A Cl atom (bonded to As, and to Cu of the surface) of intact adsorbed AsCl3 on bare (111)-oriented copper surface (coverage 1.14 per nm²) was studied in r²SCAN on r²SCAN+rVV10 geometries (remark: at best metastable, as a reacted form is lower), where its Q$_{Bader}$ of Cl (ground state) equals -0.46 e, its q$_{Bader}$(Cl) with the core hole (hole charge included) equals 0.00 e and its Bader electron gain ΔN of the adsorbate in response to core ionization (overestimates the transferred charge) equals 0.77.

Within transition-state theory on HSE06-D3(BJ)//r²SCAN+rVV10, the reaction Ru(tmm)(CO)3 → Ru(tmm)(CO)2* + CO (Ru(tmm)(CO)3 = tricarbonyl(trimethylenemethane)ruthenium) on Cu native-oxide surrogate, Cu$_2$O(100) with 5.6 bridging OH per square nanometer (1.43 nm² cell, gas at 10 Pa) (remark: r2SCAN+rVV10 missed its lab check on sticking probabilities; the saddle may be that of another motion) is found to have a log₁₀ of the net reaction rate per surface site (s⁻¹) at 150 °C, side reactions ignored of -14.2, a log₁₀ of the net reaction rate per surface site (s⁻¹) at 250 °C, side reactions ignored of -11.7, a log₁₀ of the net reaction rate per surface site (s⁻¹) at 350 °C, side reactions ignored of -10.0 and a log₁₀ of the net reaction rate per surface site (s⁻¹) at 450 °C, side reactions ignored of -8.8.

The reaction SiMe2(NMe2)2 → SiMe2(NMe2)* + NMe2* (SiMe2(NMe2)2 = bis(dimethylamino)dimethylsilane) on Pt (111), bare (1.07 nm² cell, gas at 10 Pa) was studied in transition-state theory on optB88-vdW//r²SCAN+rVV10 (remark: r2SCAN+rVV10 missed its lab check on sticking probabilities; its electronic state is in doubt; with estimated vibrations), where its log k (base 10, k in s⁻¹) for the surface reaction from the adsorbed state at 250 °C equals 3.1.

an isolated pair of neutral O and Tc atoms (lowest electronic state found, classical scattering by the repulsive part of the potential, O striking Tc at rest, by laboratory energy) was studied in scalar-relativistic r²SCAN (remark: not checked against measurements), where its nuclear stopping cross section per target atom at a projectile energy of 116 eV equals 68.7 eV Å², its nuclear stopping cross section per target atom at a projectile energy of 349 eV equals 131 eV Å², its nuclear stopping cross section per target atom at a projectile energy of 1163 eV equals 225 eV Å² and its nuclear stopping cross section per target atom at a projectile energy of 3490 eV equals 306 eV Å².

Within r²SCAN+rVV10, Al_6 adsorbed on pristine β-Mo$_2$N(001) (unreacted with the surface) (remark: this method missed its lab check; the slab's magnetism may be an artefact) is found to have an energy of the heaped or upright form less the flat-lying form of 0.92 eV.

a two-layer vdW heterostructure stacked AbA CaC with WSe$_2$ beneath H-MoSTe (Te-Mo-S from the bottom) (sites lettered from the bottom, anions in capitals, strained to a common lattice) was studied in HSE06 on r²SCAN+rVV10 geometries (remark: not checked against measurements), where its calculated band gap E$_g$ equals 1.3 eV.

Cl on N's site in wurtzite AlN (P63mc) (neutral, Cl relaxed off the site) was studied in PBEsol, where its Cl self-force constant along the softest principal axis equals 6.9 eV/Å², its intermediate principal on-site spring constant k$_{mid}$ of chlorine equals 6.9 eV/Å² and its maximum principal value of the onsite force-constant tensor Φ$_{ii}$ of the chlorine atom equals 23.5 eV/Å².

Within PBEsol on HSE06 geometries, N on Si's site in β-Si3N4 (P63/m) (charge 0, spin 1/2, about C1 symmetry, nucleus: Si with 4 N at 1.71 to 1.85 Å, 2.99 Å from the atom with the most spin) (remark: the isotropic part lacks core polarization) is found to have a ²⁹Si isotropic hf coupling (A$_{xx}$ + A$_{yy}$ + A$_{zz}$)/3 of -16.5 MHz and an axial spin-dipolar term b of the ²⁹Si A-tensor (A∥ = a$_{iso}$ + 2b) of -1.82 MHz.

The reaction Si-H* + SiHCl3 → Si-SiHCl2* + HCl on H-terminated Si(110) (one H per top-layer Si atom) (1.25 nm² cell, gas at 10 Pa) was studied in transition-state theory on r²SCAN+rVV10 (remark: this method missed its lab check on sticking probabilities; with estimated vibrations), where its log₁₀ of the net reaction rate per surface site (s⁻¹) at 150 °C, side reactions ignored equals -27.1, its log₁₀ of the net reaction rate per surface site (s⁻¹) at 250 °C, side reactions ignored equals -21.9, its log₁₀ of the net reaction rate per surface site (s⁻¹) at 350 °C, side reactions ignored equals -18.4 and its log₁₀ of the net reaction rate per surface site (s⁻¹) at 450 °C, side reactions ignored equals -15.8.

Within ωB97M-V/SMD//B3LYP-D4, the second transition state in the aqueous cleavage of the Ta-N bond of TaO(OH)2-NHTaO(OH)2 (a cluster model of the oxidised surface of a nitride of Ta) by HF2⁻ (3 further explicit waters, etchant at 1 mol/L, a path on which the metal first binds the new group; at this point: Ta-N breaks and H transfer) is found to have a WBI(Ta–N_leaving) of 0.03, a q$_{IAO}$(central Ta) of 1.97 e and an IAO charge on the leaving N of -0.94 e.

A C atom (bonded to 2 H, O and C; one of 5 alike) of intact adsorbed Ta(OEt)5 on α-cristobalite SiO2(101) with 4.9 single silanols per nm² (coverage 0.61 per nm²) was studied in r²SCAN ΔSCF on r²SCAN+rVV10 geometries (remark: its lab check passed, but had no case like this), where its C 1s BE (vs. E$_{vac}$ of the adsorbate-free surface, one-point calibration to experiment) equals 291.40 eV.

Within HSE06, tellurium-site carbon (C$_{Te}$) in zinc-blende ZnTe (remark: spin-orbit coupling matters here, and is left out; may be too deep) is found to have a charge-state transition level (-1/-2) referenced to the VBM of 0.46 eV and a charge-state transition level (-1/-2) under the CBM of 1.86 eV.